Computed values

r2SCAN+rVV10 run on hydroxylated α-cristobalite SiO2(101) (single silanols, 4.9 OH/nm²), band of the O-H stretch of OH bonded to Sn (one mode per cell) at the reacting site after the step Sn-O-H* + HfCl4 → Sn-O-HfCl3* + HCl (earlier: SnCl4 binds at O-H and loses Cl as HCl, then H2O replaces the grafted group's Cl with OH, releasing HCl (three times)), 1.6 nm² cell (remark: the product may have lower forms) finished: mean length of the stretching bonds = 0.963 Å, Cartesian force constant between the bond's two atoms (along the bond) = 49.9 eV/Å²
r2SCAN+rVV10 run on Si(100)-p(2×2) (clean, buckled dimers), band of the Hf-Cl stretch of Cl bonded to Hf (mixed with the motion of the slab's own bonds; the lower in wavenumber of 2 such; 2 modes per cell) at the reacting site before the step HfCl3* → HfCl2* + Cl* (earlier: HfCl4 dissociates at its bond to Cl), 1.2 nm² cell finished: mean length of the stretching bonds = 2.358 Å, Cartesian force constant between the bond's two atoms (along the bond) = 11.2 eV/Å²
rev-vdW-DF2 run on β-Si3N4(0001) with NH2 and NH coverages of 6.0 and 6.0 nm⁻², band of the Hf-N stretch of NH2 bonded to Hf (the lower in wavenumber of 2 such; one mode per cell) at the reacting site before the step N-HfCl(NH2)2* + NH3 → N-Hf(NH2)3* + HCl (earlier: HfCl4 binds at N-H and loses Cl as HCl, then NH3 replaces the grafted group's Cl with NH2, releasing HCl (twice)), 1.5 nm² cell finished: mean length of the stretching bonds = 2.146 Å
r2SCAN+rVV10 run on OH-terminated amorphous InGaZnO4 (6.9 OH nm⁻²), band of the Si-Cl stretch of Cl bonded to Si (mixed with the skeletal bend at Si bonded to Cl, two O and Si; the lower in wavenumber of 2 such; one mode per cell) at the reacting site after the step O-H* + O-Si(SiCl3)Cl2* → (O)2Si(SiCl3)Cl* + HCl (earlier: Si2Cl6 binds at O-H and loses Cl as HCl; SiCl3 = trichlorosilyl), 1.2 nm² cell (remark: one small patch, and a learned potential made the glass; the product may have lower forms) finished: mean length of the stretching bonds = 2.114 Å, Cartesian force constant between the bond's two atoms (along the bond) = 9.5 eV/Å², share of the named motion in the band = 41 %
GGA-PBEsol run on hydroxylated m-HfO2(-111) with 2.3 terminal and 2.3 bridging OH groups per nm², band of the antisymmetric Si-Cl stretch of Cl bonded to Hf and Si (mixed with the antisymmetric Hf-O stretch of O bonded to three Hf and Si; antisymmetric Hf-O stretch of OH bonded to two Hf; one mode per cell) at the reacting site after the step O-H* + SiCl4 → O-SiCl3* + HCl, 1.3 nm² cell (remark: the product may have lower forms) finished: mean length of the stretching bonds = 2.178 Å
GGA-PBEsol run on Ru(0001) with no preadsorbed species, band of the Zn-C stretch of CH2 bonded to C and Zn (one mode per cell) at the reacting site after the step ZnEt2 → ZnEt* + Et*, 1.0 nm² cell (remark: the product may have lower forms) finished: mean length of the stretching bonds = 1.957 Å